First-principles data

* Mn₂CoAl₂B₂ [Cmmm], Cu incorporated on the Co sublattice (CuCo), 1-in-5 replacement: PBEsol electronic density of states near the Fermi level (within about 0.4 eV) 0.573 states/eV per atom, spin polarization around the Fermi energy 7.39 %, total magnetic moment per cell 2.836 μB, largest local magnetic moment (spin contribution) 0.303 μB
* Ca3LaGe2 [Pmc21], (110) surface, 12.7 Å film: vdW-DF2 (remark: doubtful: it includes the strain energy of another functional's geometry) surface energy per unit area 0.8 J m-2
* LaAuS₂ [Pc], As incorporated on the S sublattice (AsS) (next to 2 Au), 1-in-16 replacement: DD-r2SCANH (remark: doubtful: the result may have an error that comes from the set-up or the analysis) largest local magnetic moment (spin contribution) 0.354 μB
* AgSn [I4/m], (100) surface, 5.3 Å film: GAM WF 4.2 eV
* ZrPtSe2Te2 [P3m1], As substituting for Se (next to 3 Zr), 1 in 8: r2SCAN+rVV10 electronic density of states near the Fermi level (within about 0.4 eV) 0.184 states/eV per atom
* pyrite PtN₂, Mn incorporated on the Pt sublattice (MnPt), 6.25% Mn-doped: LC-ωPBE calculated largest spacing between adjacent energy levels near the Fermi level 6.077 eV, calculated ε(lowest unoccupied) − ε(highest occupied) 6.077 eV, total magnetic moment per cell 3 μB, largest local magnetic moment (spin contribution) 3.091 μB
* Pb₂SSe [P4mm], Cl incorporated on the S sublattice (ClS), 1-in-8 replacement: HSE06 (remark: doubtful: it includes the strain energy of another functional's geometry) substitution energy E_sub -0.2 eV
* Sr₂MgGa₃Al₄ [C222], Ba incorporated on the Sr sublattice (BaSr), 1-in-6 replacement: r2SCAN+SOC (remark: doubtful: it includes the strain energy of another functional's geometry) substitution energy E_sub 0.0 eV
* WIrCo2 [Cmcm]: PBEsol atomic volume 12 Å^3/atom
* ZrSHBr, neutral Br vacancy in a sheet, 48-atom cell: PBEsol (remark: doubtful) electron affinity χ 5.6 eV
* SbAsTe3 [C2/m], sheet, 2 layers: r2SCAN+D3(BJ) energy of cleavage 0.4 J m-2
* Hf₃ZrS₄Se₄ [P2/m], neutral missing Se atom (VSe) (next to 1 Hf and 2 Zr), 24-atom supercell, elemental reference states: PBEsol (remark: doubtful: it includes the strain energy of another functional's geometry) energy of formation 3.5 eV
* InGaNAs [Pmm2], neutral missing As atom (VAs), 32-atom supercell, elemental reference states: r²SCAN energy of formation -0.1 eV
* CsLi₂BiBr₆(112̄0) surface [R3̄], film thickness 3.5 Å: HISS calculated lowest direct bandgap 2.250 eV
* Mg₃Pt₇(100) surface [C2/m], film thickness 13.9 Å: TASK electronic density of states near the Fermi level (within about 0.2 eV) 0.536 states/eV per atom
* Bi₃SbTe₆ [P2₁/m]: MACE-MPA-0 (machine-learned potential) G_H 5.78 GPa, E_VRH 15.59 GPa, ν (Hill average) 0.348, v_L (polycrystal) 1.916 km/s, polycrystalline shear wave velocity 0.926 km/s, Debye temperature from elastic constants 92.75 K
* Mg3RhAg2, (101) film, about 9 Å thick (on the ordered crystal's own axes), with Zn for the outermost Ag: r²SCAN (remark: doubtful) electronic density of states near the Fermi level (within about 0.2 eV) 0.395 states/eV per atom
* Ca₂Pd₃Sb₄ [I4/mmm], neutral missing Pd atom (VPd) (site 2 of 3), 36-atom supercell, elemental reference states: SevenNet-0 (machine-learned potential) energy of formation 0.8 eV
* Pd₆AuCu₂Sn₃ [Pmmm], Ga incorporated on the Cu sublattice (GaCu), 25% Ga-doped: HSEsol electronic density of states near the Fermi level (within about 0.4 eV) 0.318 states/eV per atom
* TiRuCoAl [F-43m], (110) surface, 6.3 Å film: LDA (remark: doubtful: it includes the strain energy of another functional's geometry) surface energy per unit area 2.8 J m-2
* L21 TiCu₂Al(110) surface, film thickness 6.3 Å: r2SCAN+D3(BJ) electronic density of states near the Fermi level (within about 0.2 eV) 0.790 states/eV per atom
* A-site-ordered perovskite YV₄Cu₃O₁₂, neutral missing Cu atom (Va_Cu), 40-atom host supercell: PBEsol electronic density of states near the Fermi level (within about 0.4 eV) 0.364 states/eV per atom, spin polarization around the Fermi energy 12.85 %, total magnetic moment per cell 1.006 μB, largest local magnetic moment (spin contribution) 0.175 μB
* ScHfZr₂ [Pnma], Ta incorporated on the Zr sublattice (TaZr) (site 2 of 2), 1-in-16 replacement: HSE06 electronic density of states near the Fermi level (within about 0.4 eV) 0.625 states/eV per atom
* Y₄Si₃Ge₃ [Cm]: r²SCAN ρ 5.198 g/cc, mean nearest-neighbour distance 2.686 Å, lattice constant a 7.412 Å, cell parameter along the b axis 8.375 Å, c-axis length 7.413 Å, β angle of the conventional unit cell 114.0 degrees